Simulation summary

gaseous SbI2, name: antimony diiodide by G0W0@ωB97X-D3(BJ)//ωB97X-D3(BJ) (remark: not checked against measurements) -> binding energy of occupied level 1 (counted from the highest, with levels of like energy grouped) 8.0 eV, binding energy of occupied level 2 (counted from the highest, with levels of like energy grouped) 9.6 eV, binding energy of occupied level 3 (counted from the highest, with levels of like energy grouped) 9.8 eV, binding energy of occupied level 4 (counted from the highest, with levels of like energy grouped) 10.1 eV, binding energy of occupied level 5 (counted from the highest, with levels of like energy grouped) 10.4 eV, binding energy of occupied level 6 (counted from the highest, with levels of like energy grouped) 11.2 eV
gaseous AuCl2, name: gold dichloride by G0W0@ωB97X-D3(BJ)//ωB97X-D3(BJ) (remark: not checked against measurements) -> binding energy of occupied level 1 (counted from the highest, with levels of like energy grouped) 10.7 eV, binding energy of occupied level 2 (counted from the highest, with levels of like energy grouped) 11.0 eV, binding energy of occupied level 3 (counted from the highest, with levels of like energy grouped) 11.3 eV, binding energy of occupied level 4 (counted from the highest, with levels of like energy grouped) 11.4 eV, binding energy of occupied level 5 (counted from the highest, with levels of like energy grouped) 11.6 eV, binding energy of occupied level 6 (counted from the highest, with levels of like energy grouped) 12.3 eV
gaseous NbCl5(NH3), name: amminepentachloroniobium by G0W0@ωB97X-D3(BJ)//ωB97X-D3(BJ) (remark: not checked against measurements) -> binding energy of occupied level 1 (counted from the highest, with levels of like energy grouped) 10.7 eV, binding energy of occupied level 2 (counted from the highest, with levels of like energy grouped) 11.4 eV, binding energy of occupied level 3 (counted from the highest, with levels of like energy grouped) 11.6 eV, binding energy of occupied level 4 (counted from the highest, with levels of like energy grouped) 12.6 eV, binding energy of occupied level 5 (counted from the highest, with levels of like energy grouped) 13.2 eV, binding energy of occupied level 6 (counted from the highest, with levels of like energy grouped) 13.3 eV
gaseous CBr, name: bromomethylidyne radical by G0W0@ωB97X-D3(BJ)//ωB97X-D3(BJ) (remark: not checked against measurements) -> binding energy of occupied level 1 (counted from the highest, with levels of like energy grouped) 9.1 eV, binding energy of occupied level 2 (counted from the highest, with levels of like energy grouped) 11.8 eV, binding energy of occupied level 3 (counted from the highest, with levels of like energy grouped) 12.5 eV, binding energy of occupied level 4 (counted from the highest, with levels of like energy grouped) 12.5 eV, binding energy of occupied level 5 (counted from the highest, with levels of like energy grouped) 12.9 eV, binding energy of occupied level 6 (counted from the highest, with levels of like energy grouped) 13.4 eV
gaseous N2H, name: diazenyl radical by G0W0@ωB97X-D3(BJ)//ωB97X-D3(BJ) (remark: not checked against measurements) -> binding energy of occupied level 1 (counted from the highest, with levels of like energy grouped) 9.4 eV, binding energy of occupied level 2 (counted from the highest, with levels of like energy grouped) 14.3 eV, binding energy of occupied level 3 (counted from the highest, with levels of like energy grouped) 15.4 eV, binding energy of occupied level 4 (counted from the highest, with levels of like energy grouped) 15.5 eV, binding energy of occupied level 5 (counted from the highest, with levels of like energy grouped) 15.9 eV, binding energy of occupied level 6 (counted from the highest, with levels of like energy grouped) 17.2 eV
gaseous Mo(O)MeCl, name: chloro(methyl)oxomolybdenum by G0W0@ωB97X-D3(BJ)//ωB97X-D3(BJ) (remark: not checked against measurements) -> binding energy of occupied level 1 (counted from the highest, with levels of like energy grouped) 9.3 eV, binding energy of occupied level 2 (counted from the highest, with levels of like energy grouped) 9.4 eV, binding energy of occupied level 3 (counted from the highest, with levels of like energy grouped) 10.7 eV, binding energy of occupied level 4 (counted from the highest, with levels of like energy grouped) 10.9 eV, binding energy of occupied level 5 (counted from the highest, with levels of like energy grouped) 11.9 eV, binding energy of occupied level 6 (counted from the highest, with levels of like energy grouped) 11.9 eV
gaseous RhCp(CO)(py), name: carbonyl(cyclopentadienyl)(pyridine)rhodium by G0W0@ωB97X-D3(BJ)//ωB97X-D3(BJ) (remark: not checked against measurements) -> binding energy of occupied level 1 (counted from the highest, with levels of like energy grouped) 6.1 eV, binding energy of occupied level 2 (counted from the highest, with levels of like energy grouped) 7.0 eV, binding energy of occupied level 3 (counted from the highest, with levels of like energy grouped) 7.8 eV, binding energy of occupied level 4 (counted from the highest, with levels of like energy grouped) 8.5 eV, binding energy of occupied level 5 (counted from the highest, with levels of like energy grouped) 8.7 eV, binding energy of occupied level 6 (counted from the highest, with levels of like energy grouped) 9.5 eV
gaseous AlCl2(SH), name: dichloro(sulfanyl)aluminium by G0W0@ωB97X-D3(BJ)//ωB97X-D3(BJ) -> binding energy of occupied level 1 (counted from the highest, with levels of like energy grouped) 10.7 eV
gaseous Fe(PF3)3, name: tris(trifluorophosphine)iron by G0W0@ωB97X-D3(BJ)//ωB97X-D3(BJ) (remark: not checked against measurements) -> binding energy of occupied level 1 (counted from the highest, with levels of like energy grouped) 8.2 eV, binding energy of occupied level 2 (counted from the highest, with levels of like energy grouped) 8.7 eV, binding energy of occupied level 3 (counted from the highest, with levels of like energy grouped) 9.5 eV, binding energy of occupied level 4 (counted from the highest, with levels of like energy grouped) 12.6 eV, binding energy of occupied level 5 (counted from the highest, with levels of like energy grouped) 12.9 eV, binding energy of occupied level 6 (counted from the highest, with levels of like energy grouped) 14.4 eV
gaseous RuBr2(CO), name: dibromo(carbonyl)ruthenium by G0W0@ωB97X-D3(BJ)//ωB97X-D3(BJ) (remark: not checked against measurements) -> binding energy of occupied level 1 (counted from the highest, with levels of like energy grouped) 9.2 eV, binding energy of occupied level 2 (counted from the highest, with levels of like energy grouped) 9.7 eV, binding energy of occupied level 3 (counted from the highest, with levels of like energy grouped) 10.5 eV, binding energy of occupied level 4 (counted from the highest, with levels of like energy grouped) 10.8 eV, binding energy of occupied level 5 (counted from the highest, with levels of like energy grouped) 11.0 eV, binding energy of occupied level 6 (counted from the highest, with levels of like energy grouped) 11.0 eV
gaseous Co(CO)2(NO)(SMe2), name: dicarbonyl(dimethyl sulfide)(nitrosyl)cobalt by G0W0@ωB97X-D3(BJ)//ωB97X-D3(BJ) (remark: not checked against measurements; spin-contaminated) -> binding energy of occupied level 1 (counted from the highest, with levels of like energy grouped) 7.6 eV, binding energy of occupied level 2 (counted from the highest, with levels of like energy grouped) 7.7 eV, binding energy of occupied level 3 (counted from the highest, with levels of like energy grouped) 8.3 eV, binding energy of occupied level 4 (counted from the highest, with levels of like energy grouped) 8.3 eV, binding energy of occupied level 5 (counted from the highest, with levels of like energy grouped) 8.5 eV, binding energy of occupied level 6 (counted from the highest, with levels of like energy grouped) 8.6 eV
gaseous PO, name: phosphorus monoxide by G0W0@ωB97X-D3(BJ)//ωB97X-D3(BJ) (remark: not checked against measurements) -> binding energy of occupied level 1 (counted from the highest, with levels of like energy grouped) 8.5 eV, binding energy of occupied level 2 (counted from the highest, with levels of like energy grouped) 13.2 eV, binding energy of occupied level 3 (counted from the highest, with levels of like energy grouped) 13.5 eV, binding energy of occupied level 4 (counted from the highest, with levels of like energy grouped) 13.9 eV, binding energy of occupied level 5 (counted from the highest, with levels of like energy grouped) 14.2 eV, binding energy of occupied level 6 (counted from the highest, with levels of like energy grouped) 17.8 eV
gaseous Zr(NEtMe)2, name: bis(ethylmethylamido)zirconium by G0W0@ωB97X-D3(BJ)//ωB97X-D3(BJ) (remark: not checked against measurements; a ground state's spin is unsure; spin-contaminated) -> binding energy of occupied level 1 (counted from the highest, with levels of like energy grouped) 5.5 eV, binding energy of occupied level 2 (counted from the highest, with levels of like energy grouped) 8.1 eV, binding energy of occupied level 3 (counted from the highest, with levels of like energy grouped) 8.6 eV, binding energy of occupied level 4 (counted from the highest, with levels of like energy grouped) 10.7 eV, binding energy of occupied level 5 (counted from the highest, with levels of like energy grouped) 11.0 eV, binding energy of occupied level 6 (counted from the highest, with levels of like energy grouped) 12.6 eV
gaseous SnF4(CO), name: carbonyltetrafluorotin by G0W0@ωB97X-D3(BJ)//ωB97X-D3(BJ) -> binding energy of occupied level 1 (counted from the highest, with levels of like energy grouped) 14.9 eV
gaseous AlMe(tBu), name: (tert-butyl)(methyl)aluminium by G0W0@ωB97X-D3(BJ)//ωB97X-D3(BJ) (remark: not checked against measurements) -> binding energy of occupied level 1 (counted from the highest, with levels of like energy grouped) 7.1 eV, binding energy of occupied level 2 (counted from the highest, with levels of like energy grouped) 8.9 eV, binding energy of occupied level 3 (counted from the highest, with levels of like energy grouped) 9.4 eV, binding energy of occupied level 4 (counted from the highest, with levels of like energy grouped) 11.7 eV, binding energy of occupied level 5 (counted from the highest, with levels of like energy grouped) 11.7 eV, binding energy of occupied level 6 (counted from the highest, with levels of like energy grouped) 12.3 eV
gaseous GeS2, name: germanium disulfide by G0W0@ωB97X-D3(BJ)//ωB97X-D3(BJ) -> binding energy of occupied level 1 (counted from the highest, with levels of like energy grouped) 10.1 eV, binding energy of occupied level 2 (counted from the highest, with levels of like energy grouped) 11.5 eV, binding energy of occupied level 3 (counted from the highest, with levels of like energy grouped) 12.6 eV, binding energy of occupied level 4 (counted from the highest, with levels of like energy grouped) 15.8 eV
gaseous Zr(SiCl3)Cl3, name: trichloro(trichlorosilyl)zirconium by G0W0@ωB97X-D3(BJ)//ωB97X-D3(BJ) (remark: not checked against measurements) -> binding energy of occupied level 1 (counted from the highest, with levels of like energy grouped) 9.9 eV, binding energy of occupied level 2 (counted from the highest, with levels of like energy grouped) 11.7 eV, binding energy of occupied level 3 (counted from the highest, with levels of like energy grouped) 12.1 eV, binding energy of occupied level 4 (counted from the highest, with levels of like energy grouped) 12.4 eV, binding energy of occupied level 5 (counted from the highest, with levels of like energy grouped) 12.7 eV, binding energy of occupied level 6 (counted from the highest, with levels of like energy grouped) 13.1 eV
gaseous Al(tBu)3, name: tris(tert-butyl)aluminium by G0W0@ωB97X-D3(BJ)//ωB97X-D3(BJ) -> binding energy of occupied level 1 (counted from the highest, with levels of like energy grouped) 8.5 eV
gaseous AlMe3(SMe2), name: (dimethyl sulfide)trimethylaluminium by G0W0@ωB97X-D3(BJ)//ωB97X-D3(BJ) -> binding energy of occupied level 1 (counted from the highest, with levels of like energy grouped) 9.3 eV
gaseous CI, name: iodomethylidyne radical by G0W0@ωB97X-D3(BJ)//ωB97X-D3(BJ) (remark: not checked against measurements) -> binding energy of occupied level 1 (counted from the highest, with levels of like energy grouped) 8.9 eV, binding energy of occupied level 2 (counted from the highest, with levels of like energy grouped) 11.0 eV, binding energy of occupied level 3 (counted from the highest, with levels of like energy grouped) 11.1 eV, binding energy of occupied level 4 (counted from the highest, with levels of like energy grouped) 11.5 eV, binding energy of occupied level 5 (counted from the highest, with levels of like energy grouped) 11.6 eV, binding energy of occupied level 6 (counted from the highest, with levels of like energy grouped) 12.1 eV
gaseous Co(allyl), name: (allyl)cobalt by G0W0@ωB97X-D3(BJ)//ωB97X-D3(BJ) (remark: not checked against measurements) -> binding energy of occupied level 1 (counted from the highest, with levels of like energy grouped) 6.6 eV, binding energy of occupied level 2 (counted from the highest, with levels of like energy grouped) 7.2 eV, binding energy of occupied level 3 (counted from the highest, with levels of like energy grouped) 7.6 eV, binding energy of occupied level 4 (counted from the highest, with levels of like energy grouped) 7.7 eV, binding energy of occupied level 5 (counted from the highest, with levels of like energy grouped) 8.7 eV, binding energy of occupied level 6 (counted from the highest, with levels of like energy grouped) 8.9 eV
gaseous SO(OH)2, name: sulfurous acid by G0W0@ωB97X-D3(BJ)//ωB97X-D3(BJ) -> binding energy of occupied level 1 (counted from the highest, with levels of like energy grouped) 11.2 eV, binding energy of occupied level 2 (counted from the highest, with levels of like energy grouped) 12.1 eV, binding energy of occupied level 3 (counted from the highest, with levels of like energy grouped) 13.2 eV, binding energy of occupied level 4 (counted from the highest, with levels of like energy grouped) 13.8 eV, binding energy of occupied level 5 (counted from the highest, with levels of like energy grouped) 14.4 eV, binding energy of occupied level 6 (counted from the highest, with levels of like energy grouped) 16.3 eV
gaseous Cu(nacnac)(PF3), name: (N,N'-dimethyl-2,4-pentanediiminato)(trifluorophosphine)copper by G0W0@ωB97X-D3(BJ)//ωB97X-D3(BJ) (remark: not checked against measurements) -> binding energy of occupied level 1 (counted from the highest, with levels of like energy grouped) 7.0 eV, binding energy of occupied level 2 (counted from the highest, with levels of like energy grouped) 8.1 eV, binding energy of occupied level 3 (counted from the highest, with levels of like energy grouped) 9.0 eV, binding energy of occupied level 4 (counted from the highest, with levels of like energy grouped) 9.2 eV, binding energy of occupied level 5 (counted from the highest, with levels of like energy grouped) 9.6 eV, binding energy of occupied level 6 (counted from the highest, with levels of like energy grouped) 10.0 eV
gaseous BaO, name: barium monoxide by G0W0@ωB97X-D3(BJ)//ωB97X-D3(BJ) -> binding energy of occupied level 1 (counted from the highest, with levels of like energy grouped) 5.8 eV
gaseous Zn(Me-amd), name: (N,N'-dimethylacetamidinato)zinc by G0W0@ωB97X-D3(BJ)//ωB97X-D3(BJ) (remark: not checked against measurements) -> binding energy of occupied level 1 (counted from the highest, with levels of like energy grouped) 6.9 eV, binding energy of occupied level 2 (counted from the highest, with levels of like energy grouped) 7.8 eV, binding energy of occupied level 3 (counted from the highest, with levels of like energy grouped) 10.0 eV, binding energy of occupied level 4 (counted from the highest, with levels of like energy grouped) 10.3 eV, binding energy of occupied level 5 (counted from the highest, with levels of like energy grouped) 10.6 eV, binding energy of occupied level 6 (counted from the highest, with levels of like energy grouped) 11.1 eV
gaseous Ru(dmpd)2, name: bis(2,4-dimethylpentadienyl)ruthenium by G0W0@ωB97X-D3(BJ)//ωB97X-D3(BJ) (remark: not checked against measurements) -> binding energy of occupied level 1 (counted from the highest, with levels of like energy grouped) 7.4 eV, binding energy of occupied level 2 (counted from the highest, with levels of like energy grouped) 7.6 eV, binding energy of occupied level 3 (counted from the highest, with levels of like energy grouped) 7.6 eV, binding energy of occupied level 4 (counted from the highest, with levels of like energy grouped) 8.2 eV, binding energy of occupied level 5 (counted from the highest, with levels of like energy grouped) 8.2 eV, binding energy of occupied level 6 (counted from the highest, with levels of like energy grouped) 9.3 eV
gaseous SnF3Cl, name: chlorotrifluorotin by G0W0@ωB97X-D3(BJ)//ωB97X-D3(BJ) -> binding energy of occupied level 1 (counted from the highest, with levels of like energy grouped) 13.6 eV
gaseous YHCl2, name: dichlorohydridoyttrium by G0W0@ωB97X-D3(BJ)//ωB97X-D3(BJ) (remark: not checked against measurements) -> binding energy of occupied level 1 (counted from the highest, with levels of like energy grouped) 10.2 eV, binding energy of occupied level 2 (counted from the highest, with levels of like energy grouped) 11.8 eV, binding energy of occupied level 3 (counted from the highest, with levels of like energy grouped) 12.0 eV, binding energy of occupied level 4 (counted from the highest, with levels of like energy grouped) 12.3 eV, binding energy of occupied level 5 (counted from the highest, with levels of like energy grouped) 12.9 eV, binding energy of occupied level 6 (counted from the highest, with levels of like energy grouped) 24.1 eV
gaseous WF4Cl2, name: dichlorotetrafluorotungsten by G0W0@ωB97X-D3(BJ)//ωB97X-D3(BJ) (remark: not checked against measurements) -> binding energy of occupied level 1 (counted from the highest, with levels of like energy grouped) 12.7 eV, binding energy of occupied level 2 (counted from the highest, with levels of like energy grouped) 12.8 eV, binding energy of occupied level 3 (counted from the highest, with levels of like energy grouped) 13.2 eV, binding energy of occupied level 4 (counted from the highest, with levels of like energy grouped) 15.2 eV, binding energy of occupied level 5 (counted from the highest, with levels of like energy grouped) 15.9 eV, binding energy of occupied level 6 (counted from the highest, with levels of like energy grouped) 16.0 eV
gaseous SiF4(NH3), name: amminetetrafluorosilicon by G0W0@ωB97X-D3(BJ)//ωB97X-D3(BJ) -> binding energy of occupied level 1 (counted from the highest, with levels of like energy grouped) 13.5 eV, binding energy of occupied level 2 (counted from the highest, with levels of like energy grouped) 14.4 eV, binding energy of occupied level 3 (counted from the highest, with levels of like energy grouped) 15.3 eV, binding energy of occupied level 4 (counted from the highest, with levels of like energy grouped) 15.7 eV, binding energy of occupied level 5 (counted from the highest, with levels of like energy grouped) 16.2 eV, binding energy of occupied level 6 (counted from the highest, with levels of like energy grouped) 17.9 eV
gaseous TiCl3(NSi2H6), name: trichloro(disilylamido)titanium by G0W0@ωB97X-D3(BJ)//ωB97X-D3(BJ) (remark: not checked against measurements) -> binding energy of occupied level 1 (counted from the highest, with levels of like energy grouped) 10.7 eV, binding energy of occupied level 2 (counted from the highest, with levels of like energy grouped) 11.5 eV, binding energy of occupied level 3 (counted from the highest, with levels of like energy grouped) 11.8 eV, binding energy of occupied level 4 (counted from the highest, with levels of like energy grouped) 12.1 eV, binding energy of occupied level 5 (counted from the highest, with levels of like energy grouped) 12.1 eV, binding energy of occupied level 6 (counted from the highest, with levels of like energy grouped) 12.6 eV
gaseous SnCl4(thf), name: tetrachloro(tetrahydrofuran)tin by G0W0@ωB97X-D3(BJ)//ωB97X-D3(BJ) -> binding energy of occupied level 1 (counted from the highest, with levels of like energy grouped) 11.2 eV